| Compound | Case | Functional | Remark | Result |
|---|---|---|---|---|
| dissociation of adsorbed (CH₃)₃CNH₂ into adsorbed (CH₃)₃CNH and H on C₆H₆-precovered Mo(110) (1.7 C₆H₆ per nm²) | 1.75 nm² cell | harmonic transition-state theory on r2SCAN+rVV10//rev-vdW-DF2 | the same calculation in rev-vdW-DF2 missed its lab check on clean surfaces' barriers; may be too fast, as any rise to the separated fragments isn't counted | base-10 logarithm of the forward reaction rate constant in s⁻¹ at 200 °C 7.0; base-10 logarithm of the forward reaction rate constant in s⁻¹ at 300 °C 8.0; base-10 logarithm of the forward reaction rate constant in s⁻¹ at 400 °C 8.7 |
| AlCl* + * → Al* + Cl* on Rh(100), with * a surface site | - | harmonic transition-state theory on optB88-vdW//rev-vdW-DF2 | the same calculation in rev-vdW-DF2 missed its lab check on barriers | base-10 logarithm of the forward reaction rate constant in s⁻¹ at 200 °C 4.4; base-10 logarithm of the forward reaction rate constant in s⁻¹ at 300 °C 5.7; base-10 logarithm of the forward reaction rate constant in s⁻¹ at 400 °C 6.7; lg(k_rev/s⁻¹) at 300 °C, site-normalised, unit coverages 7.7; log₁₀ of the surface reaction probability per collision from the gas phase at 300 °C 0.0 |
| chd* → cyclo[CH₂CHCHCHCHCH]* + H* on Ru(0001) with 5.9 CH₃ nm⁻² preadsorbed | 1.02 nm² cell, chd: 1,3-cyclohexadiene | harmonic transition-state theory on r2SCAN+rVV10//rev-vdW-DF2 | the same calculation in rev-vdW-DF2 missed its lab check on clean surfaces' barriers; may be too fast, as any rise to the separated fragments isn't counted | base-10 logarithm of the forward reaction rate constant in s⁻¹ at 200 °C 11.1; base-10 logarithm of the forward reaction rate constant in s⁻¹ at 300 °C 11.5; base-10 logarithm of the forward reaction rate constant in s⁻¹ at 400 °C 11.8 |
| the reaction Ir(C2H4)2(acac)* → Ir(C2H4)(acac)* + C2H4* on Ir(211) precovered with 7.7 CO per nm² | 1.82 nm² cell, acac: acetylacetonate | harmonic transition-state theory on optB88-vdW//rev-vdW-DF2 | the same calculation in rev-vdW-DF2 missed its lab check on clean surfaces' barriers; DFT didn't follow the whole path; may be too fast, as any rise to the separated fragments isn't counted | base-10 logarithm of the forward reaction rate constant in s⁻¹ at 200 °C -0.8; base-10 logarithm of the forward reaction rate constant in s⁻¹ at 300 °C 1.7; base-10 logarithm of the forward reaction rate constant in s⁻¹ at 400 °C 3.4; decadic logarithm of the reactive sticking coefficient at 300 °C in the absence of blocking by the layer -9.1 |